Simulation summary

A Cl_F center (site 1 of 2) in Cd₄OF₆ (P4₂/nmc) (substituted fraction x = 1/24) was studied in HSE12s, where its theoretical widest DOS gap near the Fermi level EF equals 4.060 eV and its theoretical energy gap between occupied and unoccupied states equals 4.060 eV.